DFT results

Calculations on an O atom (bonded to 3 In and 2 Zn; to 2 In and 2 Zn without the defect; 2.80 Å from the defect) at an O vacancy with one H 3.7 Å away (charge +1; as H on metal; the missing O was bonded to 3 In and 1 Zn; the metals nearest to the vacant site are Zn at 1.6 Å, In at 2.1 Å, In at 2.6 Å, Zn at 3.0 Å and In at 3.0 Å) in amorphous In-Ga-Zn-O (In:Ga:Zn = 5:1:3) with DFT (r2SCAN) (remark: not checked against measurements; a learned potential made the glass; without the cell's charged background, about 0.2 eV higher per unit of positive charge; with the core hole its sign may differ) yield an initial-state ΔBE(O 1s) vs. the O mean in the defect-free film of 0.42 eV and an initial-state chemical shift of the O 1s XPS binding energy from the same atom's defect-free value of 0.42 eV.

With DFT (r2SCAN), we obtain for an O atom (bonded to 2 In and 1 Ga; 3.82 Å from the defect) at interstitial H (charge -1; as a hydroxyl; nearest metals In at 2.7 Å, In at 2.9 Å, Ga at 3.1 Å, Ga at 3.2 Å and In at 3.2 Å) in amorphous In-Ga-Zn oxide (In:Ga:Zn = 1:2:1) (remark: not checked against measurements; a learned potential made the glass; metals trap two of the electrons, and in HSE06 such forms are almost never as stable as charge +1; includes a lasting rearrangement of the glass; without the cell's charged background, about 0.2 eV higher per unit of positive charge; with the core hole its sign may differ) an initial-state ΔBE(O 1s) vs. the O mean in the defect-free film of 0.18 eV and an initial-state chemical shift of the O 1s XPS binding energy from the same atom's defect-free value of -0.29 eV.

Calculations on an O atom (bonded to 2 Ga and 1 Zn; 2.64 Å from the defect) at interstitial H (charge +1; as a hydroxyl; nearest metals Zn at 2.4 Å, Ga at 2.4 Å, Zn at 2.4 Å, Ga at 2.6 Å and Zn at 3.0 Å) in amorphous ternary oxide containing gallium and zinc in a mole ratio of 1 to 1 with DFT (r2SCAN) (remark: not checked against measurements; a learned potential made the glass; without the cell's charged background, about 0.2 eV higher per unit of positive charge; with the core hole its sign may differ) yield an initial-state ΔBE(O 1s) vs. the O mean in the defect-free film of 0.23 eV and an initial-state chemical shift of the O 1s XPS binding energy from the same atom's defect-free value of 0.14 eV.

With DFT (r2SCAN), we obtain for an O atom (bonded to 2 Ga and 1 Zn; 3.91 Å from the defect) at an O vacancy holding one H (charge +1; as H on metal; the missing O was bonded to 2 Ga and 1 Zn; nearest metals Ga at 1.9 Å, Ga at 1.9 Å, Zn at 2.3 Å, Zn at 3.6 Å and Zn at 3.7 Å) in amorphous In-Ga-Zn-O (In:Ga:Zn = 1:4:1) (remark: not checked against measurements; a learned potential made the glass; without the cell's charged background, about 0.2 eV higher per unit of positive charge; with the core hole its sign may differ) an initial-state ΔBE(O 1s) vs. the O mean in the defect-free film of -0.45 eV and an initial-state chemical shift of the O 1s XPS binding energy from the same atom's defect-free value of -0.29 eV.

Calculations on an O atom (bonded to 3 In; to 4 In without the defect; 2.56 Å from the defect) at an O vacancy holding one H (charge +1; as H on metal; the missing O was bonded to 4 In; nearest metals In at 2.0 Å, In at 2.1 Å, In at 2.2 Å, In at 2.9 Å and In at 3.5 Å) in amorphous In2O3 with DFT (r2SCAN) (remark: not checked against measurements; a learned potential made the glass; without the cell's charged background, about 0.2 eV higher per unit of positive charge; with the core hole its sign may differ) yield an initial-state ΔBE(O 1s) vs. the O mean in the defect-free film of -0.07 eV and an initial-state chemical shift of the O 1s XPS binding energy from the same atom's defect-free value of -0.15 eV.

Calculations on an O atom (bonded to 3 Ga; 2.50 Å from the defect) at an O vacancy with two H 3.9 and 4.1 Å away (charge 0; as two H on metals; the missing O was bonded to 3 Ga; the metals nearest to the vacant site are Ga at 2.1 Å, Ga at 2.1 Å, Ga at 2.8 Å, Ga at 2.9 Å and Ga at 2.9 Å) in amorphous ternary oxide containing indium and gallium in a mole ratio of 1 to 5 with DFT (r2SCAN) (remark: not checked against measurements; a learned potential made the glass; includes a lasting rearrangement of the glass; with the core hole its sign may differ) yield an initial-state ΔBE(O 1s) vs. the O mean in the defect-free film of -0.23 eV and an initial-state chemical shift of the O 1s XPS binding energy from the same atom's defect-free value of -0.28 eV.

Calculations on an O atom (neighbours In at 2.09 Å (which has 5 O), In at 2.16 Å (5 O), In at 2.23 Å (5 O), In at 2.25 Å (6 O); 2.48 Å from the defect) at an O vacancy holding one H (charge +1; as H on metal; the missing O was bonded to 3 In and 1 Zn; nearest metals Zn at 2.0 Å, In at 2.1 Å, In at 2.2 Å, In at 2.8 Å and In at 3.5 Å) in amorphous ternary oxide containing indium and zinc in a mole ratio of 2 to 1 with DFT (r2SCAN) (remark: not checked against measurements; a learned potential made the glass; without the cell's charged background, about 0.2 eV higher per unit of positive charge; with the core hole its sign may differ) yield an initial-state ΔBE(O 1s) vs. the O mean in the defect-free film of 0.64 eV and an initial-state chemical shift of the O 1s XPS binding energy from the same atom's defect-free value of 0.38 eV.

Calculations on an O atom (bonded to 3 In and 1 Ga; 2.73 Å from the defect) at an O vacancy holding two H (charge 0; as two H on metals; the missing O was bonded to 2 In and 1 Ga; nearest metals Ga at 2.0 Å, In at 2.0 Å, In at 2.2 Å, Ga at 3.2 Å and Ga at 3.4 Å) in amorphous In-Ga-Zn-O (In:Ga:Zn = 3:2:1) with DFT (r2SCAN) (remark: not checked against measurements; a learned potential made the glass; with the core hole its sign may differ) yield an initial-state ΔBE(O 1s) vs. the O mean in the defect-free film of 0.08 eV and an initial-state chemical shift of the O 1s XPS binding energy from the same atom's defect-free value of -0.05 eV.